First-principles data

NbCs$_2$Cl$_4$I$_2$ (#139), neutral I vacancy defect, 36 atoms per supercell by DFT (r2SCAN) => density of states N(E) averaged over approximately E$_F$ ± 0.4 eV 0.816 states/eV per atom
Ti3CoIr2Rh3Al3 (Imm2) by DFT (r2SCAN) => density of states N(E) averaged over approximately E$_F$ ± 0.4 eV 0.386 states/eV per atom, G$_{VRH}$ 110.8 GPa, Hill-averaged Young's modulus 285.2 GPa, alloy formation enthalpy from the I$\bar{4}$m2 parent compounds TiIrRhAl and TiCoRhAl 27.44 meV atom⁻¹, Poisson's ratio from the Hill-averaged bulk and shear moduli 0.287, polycrystalline longitudinal elastic wave velocity v$_l$ 6.153 km/s
SrCuBi intermetallic (#187), Sb atom occupying a Bi lattice site, site fraction 1/8 by PBEsol+SOC => density of states N(E) averaged over approximately E$_F$ ± 0.4 eV 0.300 states/eV per atom
ZrGaSe (P4/nmm), P substituting for Se, 1 in 8 by hybrid DFT (HSE06) => density of states N(E) averaged over approximately E$_F$ ± 0.4 eV 0.294 states/eV per atom
calcium niobium oxide CaNbO$_3$ (#62) by MS-PBEl => density of states N(E) averaged over approximately E$_F$ ± 0.4 eV 0.347 states/eV per atom
platinum palladium telluride PtPd$_3$Te$_8$ (#12), Br atom occupying a Te lattice site (site 2 of 3), site fraction 1/24 by hybrid DFT (HSE06) => density of states N(E) averaged over approximately E$_F$ ± 0.4 eV 0.359 states/eV per atom
VMoIr$_6$ intermetallic (#187), neutral Ir vacancy defect (site 1 of 2), 24 atoms per supercell by hybrid DFT (HSE06) => density of states N(E) averaged over approximately E$_F$ ± 0.4 eV 0.386 states/eV per atom
Ti2V6C4AsP3 (Cm) by hybrid DFT (HSE06) (remark: doubtful: the average over energy may be far from the value at the Fermi level itself, and can even change the other way) => density of states N(E) averaged over approximately E$_F$ ± 0.4 eV 0.285 states/eV per atom
NbFePd14 (P4/mmm), neutral Fe_Pd center (site 4 of 5), 32-atom cell by DFT (r2SCAN) => density of states N(E) averaged over approximately E$_F$ ± 0.4 eV 0.821 states/eV per atom, spin polarisation in the vicinity of the Fermi level -15.17 %, net spin magnetic moment per cell 12.5 Bohr magnetons, largest local spin magnetic moment μ$_{spin}$ 3.571 Bohr magnetons
scandium iron silicide Sc$_2$Fe$_3$Si (#194) by DFT (r2SCAN) => density of states N(E) averaged over approximately E$_F$ ± 0.4 eV 0.729 states/eV per atom, spin polarisation in the vicinity of the Fermi level -38.01 %, largest local spin magnetic moment μ$_{spin}$ 2.363 Bohr magnetons
hafnium zirconium platinum telluride HfZr$_2$PtTe$_8$ (#156), neutral Te vacancy defect (site 3 of 8), 36 atoms per supercell by r2SCAN+D3(BJ)+SOC => density of states N(E) averaged over approximately E$_F$ ± 0.4 eV 0.386 states/eV per atom
YScRhPt intermetallic (#99), neutral Pt vacancy defect, 32 atoms per supercell by DFT (r2SCAN) => density of states N(E) averaged over approximately E$_F$ ± 0.4 eV 0.503 states/eV per atom
Sc$_4$GeC$_2$Bi (#187) by SOGGA => density of states N(E) averaged over approximately E$_F$ ± 0.4 eV 0.303 states/eV per atom
Cu3Ag3Al2 (Pmm2) by N12 => density of states N(E) averaged over approximately E$_F$ ± 0.4 eV 0.294 states/eV per atom
magnesium zinc scandium arsenide MgZn$_5$Sc$_3$As$_6$ (#146) by DFT-PBEsol => density of states N(E) averaged over approximately E$_F$ ± 0.4 eV 0.434 states/eV per atom, alloy formation enthalpy from the P$\bar{3}$m1 parent compounds Mg$_2$ScAs$_2$ and Zn$_2$ScAs$_2$ 1.462 meV atom⁻¹
Ag$_3$Al$_5$ intermetallic (#156), Zn atom occupying an Ag lattice site (site 2 of 6), 16.7% Zn doping by hybrid DFT (HSE06) (remark: doubtful: the k-mesh, or the interpolation on it, may be too coarse) => density of states N(E) averaged over approximately E$_F$ ± 0.4 eV 0.287 states/eV per atom
SrAuSn (P-6m2) by r2SCAN+SOC => density of states N(E) averaged over approximately E$_F$ ± 0.4 eV 0.333 states/eV per atom
cobalt zinc silicide Co$_2$ZnSi (#225), Ge atom occupying a Si lattice site, site fraction 1/8 by DFT (r2SCAN) => density of states N(E) averaged over approximately E$_F$ ± 0.4 eV 0.580 states/eV per atom
Ru$_2$CoNi intermetallic (#187), neutral Co vacancy defect, 36 atoms per supercell by DFT-PBEsol => density of states N(E) averaged over approximately E$_F$ ± 0.4 eV 1.317 states/eV per atom, spin polarisation in the vicinity of the Fermi level 4.13 %, net spin magnetic moment per cell 5.342 Bohr magnetons, largest local spin magnetic moment μ$_{spin}$ 0.873 Bohr magnetons
Hf5Sb3 (Fmmm), neutral Sb vacancy (10-fold site), 32-atom cell by DFT-PBEsol => density of states N(E) averaged over approximately E$_F$ ± 0.4 eV 0.678 states/eV per atom
lanthanum titanium aluminum sulfide La$_3$TiAlS$_7$ (#173), Cl atom occupying a S lattice site (site 3 of 3), site fraction 1/14 by r2SCAN+rVV10 => density of states N(E) averaged over approximately E$_F$ ± 0.4 eV 0.104 states/eV per atom, spin polarisation in the vicinity of the Fermi level 40.69 %, net spin magnetic moment per cell 5 Bohr magnetons, largest local spin magnetic moment μ$_{spin}$ 1.511 Bohr magnetons
κ-Mo$_4$Zr$_9$O$_3$ by DFT-PBEsol => density of states N(E) averaged over approximately E$_F$ ± 0.4 eV 0.697 states/eV per atom, G$_{VRH}$ 71.50 GPa, Hill-averaged Young's modulus 188.1 GPa, single-crystal elastic constant C11 262.6 GPa, single-crystal elastic constant C12 116.6 GPa, single-crystal elastic constant C13 117.8 GPa
lanthanum platinum zinc silicide LaPt$_2$ZnSi (#129) by vdW-DF3-opt2 => density of states N(E) averaged over approximately E$_F$ ± 0.4 eV 0.673 states/eV per atom
Hf$_3$Ru$_4$Fe intermetallic (#123), neutral Hf-on-Ru antisite (9-fold site), 32 atoms per supercell by DFT (r2SCAN) => density of states N(E) averaged over approximately E$_F$ ± 0.4 eV 0.344 states/eV per atom, spin polarisation in the vicinity of the Fermi level -9.50 %, net spin magnetic moment per cell 14.87 Bohr magnetons, largest local spin magnetic moment μ$_{spin}$ 3.248 Bohr magnetons
palladium telluride Pd$_{13}$Te$_3$ (#227) by hybrid DFT (HSE06) => density of states N(E) averaged over approximately E$_F$ ± 0.4 eV 0.407 states/eV per atom
Sr$_4$CaZn intermetallic (#123) by rev-vdW-DF2 => density of states N(E) averaged over approximately E$_F$ ± 0.4 eV 1.165 states/eV per atom
Pd$_3$Pt$_3$GeSi$_2$ (#143), neutral Pt vacancy defect, 27 atoms per supercell by DFT (r2SCAN) => density of states N(E) averaged over approximately E$_F$ ± 0.4 eV 0.231 states/eV per atom
Ru$_7$Rh$_5$ intermetallic (#187), Au atom occupying a Rh lattice site (next to 9 Rh and 3 Ru), 20% Au doping by WC => density of states N(E) averaged over approximately E$_F$ ± 0.4 eV 1.004 states/eV per atom
lithium barium tantalum oxide LiBa$_3$Ta$_2$O$_9$ (#164), neutral interstitial B, 30 atoms per supercell by LAK => density of states N(E) averaged over approximately E$_F$ ± 0.4 eV 0.119 states/eV per atom
Y2HfRh2 (P4/mbm), neutral Rh vacancy, 30-atom cell by DFT-PBEsol => density of states N(E) averaged over approximately E$_F$ ± 0.4 eV 0.807 states/eV per atom
Al$_3$Ga$_5$N$_5$P$_3$ (#156), In atom occupying a Ga lattice site (site 4 of 5), site fraction 1/15 by DFT-PBEsol => density of states N(E) averaged over approximately E$_F$ ± 0.4 eV 0.083 states/eV per atom
strontium rhodium palladium phosphide SrRhPdP$_2$ (#119), Li atom occupying a Pd lattice site, site fraction 1/5 by DFT (r2SCAN) => density of states N(E) averaged over approximately E$_F$ ± 0.4 eV 0.533 states/eV per atom